[DFT-r2SCAN] intermetallic Ti4Al3 (#191), (10-11) slab: surface energy = 2.14 J/m²
[DFT-r2SCAN] intermetallic Ti3Co5 (#65), (001) slab: surface energy = 2.35 J/m²
[a learned potential, harmonic, on a structure that the potential relaxed and DFT didn't] CoPdAs4 (cobalt palladium arsenide) (#10): lowest optical phonon at Γ (negative if imaginary) by a learned potential = 130 cm⁻¹, highest phonon at Γ without the LO shift by a learned potential = 316 cm⁻¹, lowest phonon among the waves that double the cell (negative if imaginary) by a learned potential = 54 cm⁻¹, most imaginary phonon (negative, or 0 if there is none) by a learned potential = 0 cm⁻¹, top of the phonon spectrum by a learned potential = 328 cm⁻¹, mean phonon frequency by a learned potential = 197 cm⁻¹
[DFT-r2SCAN] Mn3Si (Pm-3n): shear modulus = 88 GPa, Young's modulus = 193 GPa
[Boltzmann equation in r2SCAN] Ga8SbAs7 (#216): ratio of the best direction's lattice thermal conductivity to the worst's at 300 K by the Boltzmann equation in r2SCAN = 1.00, lattice thermal conductivity in its worst direction at 300 K by the Boltzmann equation in r2SCAN = 28.12 W/(m K), mean width of the phonons, as a share of their frequency, at 300 K by the Boltzmann equation in r2SCAN = 0.50 %, mean lattice thermal conductivity at 300 K by the Boltzmann equation in r2SCAN = 28.12 W/(m K), mean lattice thermal conductivity in r2SCAN at 300 K in grains of 20 nm = 5 W/(m K)
[DFT-HSE06] Bi3SbTe6 (#11): theoretical band gap = 0.93 eV
[r2SCAN+U] Ca4MnO5 (calcium manganese oxide) (#87), (001) slab: ionization potential = 3.40 eV
[DFT-r2SCAN] TbCoGa5 (P4/mmm): volume = 16.9 Å³ per atom
[DFT-r2SCAN] intermetallic TiTaNi6 (#187): volume = 11.7 Å³ per atom
[isotropic Eliashberg theory in r2SCAN] Nb5GeB2 (I4/mcm), spin-orbit: if heavy: superconducting temperature by isotropic Eliashberg theory = 0.0 K
[r2SCAN+rVV10] RuAsTe (P21/c), (100) surface: surface energy = 1.11 J/m²
[DD-r2SCANH with spin-orbit coupling] CdZnTe2 (cadmium zinc telluride) (#122): excess of the least direct gap over the band gap by DD-r2SCANH = 0.00 eV
[r2SCAN+U] tondiite Cu3Mg(OH)6Cl2: theoretical band gap = 2.25 eV
[r2SCANh] MgHgCd2S4 (magnesium mercury cadmium sulfide) (#121) (remark: without LO-TO splitting): highest zone-center phonon frequency = 347 cm⁻¹
[DFT-r2SCAN] PbSi3 (lead silicide) (#115): density = 4.97 g/cm³, energy above competing phases = 286 meV/atom, cohesive energy = 3.92 eV/atom, states at Fermi level = 0.04 per eV per atom
[DD-r2SCANH with spin-orbit coupling] Cu2InAlS4 (copper indium aluminum sulfide) (#82): theoretical band gap = 2.25 eV
[r2SCAN+rVV10] Ag2HgSiS4 (#121), (101) slab: surface energy = 0.46 J/m²
[r2SCAN+rVV10] Cd3SbCl3 (#6): net magnetic moment = 0.00 μB per atom
[DFT-PBEsol] double perovskite barium manganese tungstate, temperature: 300 (remark: without scattering by spins): lattice thermal conductivity in its best direction at 300 K by the Boltzmann equation in PBEsol = 2.56 W/(m K), mean lattice thermal conductivity with one isotope of each element at 300 K by the Boltzmann equation in PBEsol = 2.56 W/(m K), lattice thermal conductivity along a at 300 K by the Boltzmann equation in PBEsol = 2.56 W/(m K), lattice thermal conductivity along b at 300 K by the Boltzmann equation in PBEsol = 2.56 W/(m K), lattice thermal conductivity along c at 300 K by the Boltzmann equation in PBEsol = 2.56 W/(m K)
[PET-OMAD, anharmonic (SCPH), on a structure that the potential relaxed and DFT didn't] intermetallic BaPb6Sn2 (#123), temperature: 300: lowest static frequency in the superlattice at 300 K by SCPH in a learned potential = 11 cm⁻¹, static frequency of the softest mode that doubles the cell at 300 K by SCPH in a learned potential = 11 cm⁻¹, anharmonicity σ, with zero-point motion, at 300 K by SCPH in a learned potential = 0.39, vibrational free energy at 300 K by SCPH in a learned potential = -108.4 meV per atom, temperature from which it is stable by SCPH in a learned potential = 0.0 K, anharmonicity σ, without zero-point motion, at 300 K by SCPH in a learned potential = 0.39
[r2SCAN+rVV10] Pd5InSe (P4/mmm): bulk modulus = 154 GPa
[Boltzmann equation in the hybrid HSE06, with In's mass set to 24.3] Mg2InN (magnesium indium nitride) (#194), temperature: 300, mass of: In, mass: 24.3 (remark: without scattering by electrons; metallic, and in good metals electrons carry most of the heat; the lattice part leaves out scattering by electrons, so may be too high): lattice thermal conductivity along b at 300 K by the Boltzmann equation in HSE06, with one element's mass changed = 9.50 W/(m K), lattice thermal conductivity along c at 300 K by the Boltzmann equation in HSE06, with one element's mass changed = 2.31 W/(m K)
[DFT-r2SCAN] Ba3Ti3O6(BO3)2 (#157): bulk modulus = 120 GPa
[r2SCAN+rVV10] Ni4Sb3Te5 (#146): net magnetic moment = 0.00 μB per atom